AuYSrTe<sub>3</sub> (space group P2<sub>1</sub>/m) was studied in r2SCAN + SOC (remark: The undoped crystal's own electrons and holes change the coefficient by 10 μV/K or more up to 10¹⁸ per cm³ at 600 K and up to 10¹⁹ at 900 K, and the second set's often at heavier doping and lower temperature too. Those values hang on the gap, and on giving electrons and holes the same relaxation time. r2SCAN usually makes a gap too narrow. HSE06 gives these bands a gap of 0.79 eV), where its Seebeck coefficient S (undoped, DOS scattering, 300 K) equals -43 μV K⁻¹, its Seebeck coefficient S (undoped, DOS scattering, 600 K) equals -112 μV K⁻¹ and its Seebeck coefficient S (undoped, DOS scattering, 900 K) equals -127 μV K⁻¹. V<sub>2</sub>CaO<sub>5</sub> (space group Pmmn) was studied in PBEsol+U, where its frequency of the strongest IR mode equals 569 1/cm, its absolute infrared intensity of the most intense band equals 1734 km/mol, its sum of infrared (IR) band intensities equals 6470 km/mol and its highest polar longitudinal optical phonon frequency equals 997 1/cm. Within r2SCAN+rVV10, Cs<sub>5</sub>As<sub>2</sub>Br<sub>12</sub> (space group R-3m) is found to have an rms vibrational amplitude of cesium in the c direction at 298 K of 0.179 Å, an rms displacement of Cs perpendicular to c at 298 K of 0.191 Å, an rms vibrational amplitude of arsenic in the c direction at 298 K of 0.150 Å, an rms displacement of As perpendicular to c at 298 K of 0.143 Å, an rms vibrational amplitude of bromine in the c direction at 298 K of 0.176 Å and an rms displacement of Br perpendicular to c at 298 K of 0.169 Å. BaInAlTe4 (space group P4/nbm) (at 300 K) was studied in r2SCAN+rVV10, where its wavenumber below which vibrational modes carry 50% of the heat current equals 28 1/cm and its wavenumber below which vibrational modes carry 90% of the heat current equals 70 1/cm. Ba4SnP4 (space group P42/nmc) (at 600 K) was studied in r2SCAN+rVV10, where its cubic-to-harmonic force ratio in percent at classical thermal displacements equals 29, its percentage contribution of four-phonon processes to the scattering of heat-carrying phonons equals 15 and its percentage contribution of tunneling to thermal conductivity equals 19. Within r2SCAN+rVV10 and r2SCAN, BiSr<sub>4</sub>AsO (space group I4mm) (remark: signs depend on the cell's orientation) is found to have a piezoelectric modulus d<sub>15</sub> of -0.6 pC/N, a piezoelectric modulus d<sub>31</sub> of -2.5 pC/N and a piezoelectric modulus d<sub>33</sub> of 9.3 pC/N. Within HSE06 + SOC, holes in Li(NH3)I (space group Cmc21) is found to have a thermopower at 300 K for a doping level of 1e+18 cm⁻³ of 600 μV K⁻¹, a thermopower at 300 K for a doping level of 1e+19 cm⁻³ of 403 μV K⁻¹, a thermopower at 300 K for a doping level of 1e+20 cm⁻³ of 216 μV K⁻¹ and a thermopower at 300 K for a doping level of 1e+21 cm⁻³ of 79 μV K⁻¹. ordered HgSe<sub>0.75</sub>S<sub>0.25</sub> (space group Pmn2<sub>1</sub>) was studied in r2SCAN+rVV10, where its shortest Hg–S bond length equals 2.55 Å and its shortest Hg–Se bond length equals 2.65 Å. Within DFT (r2SCAN), LiSiON (space group Pca21) is found to have a static dielectric constant of 7.1. Within HSE06 + SOC, holes in ordered GeSe<sub>0.5</sub>S<sub>0.5</sub> (space group Pmc2<sub>1</sub>) is found to have a thermopower at 900 K for a doping level of 1e+18 cm⁻³ of 710 μV K⁻¹, a thermopower at 900 K for a doping level of 1e+19 cm⁻³ of 512 μV K⁻¹, a thermopower at 900 K for a doping level of 1e+20 cm⁻³ of 319 μV K⁻¹ and a thermopower at 900 K for a doping level of 1e+21 cm⁻³ of 145 μV K⁻¹. Within DFT (r2SCAN), WCuBa<sub>2</sub>O<sub>6</sub> (space group I4/mmm) (300 K) is found to have an ω at 50% κ<sub>ph</sub> accumulation (100 nm grains) of 96 1/cm and an ω at 90% κ<sub>ph</sub> accumulation (100 nm grains) of 339 1/cm. Within r2SCAN + SOC, B2 RhSc (space group Pm-3m) (remark: The undoped crystal's own electrons and holes change the coefficient by 10 μV/K or more up to 10²¹ per cm³ at 300 K, up to 10²¹ at 600 K and up to 10²¹ at 900 K, and the second set's often at heavier doping and lower temperature too. Those values, of which some even have their sign reversed, hang on the overlap, and on giving electrons and holes the same relaxation time) is found to have a thermoelectric power of the undoped crystal at 300 K of -2 μV K⁻¹, a thermoelectric power of the undoped crystal at 600 K of -5 μV K⁻¹ and a thermoelectric power of the undoped crystal at 900 K of -8 μV K⁻¹.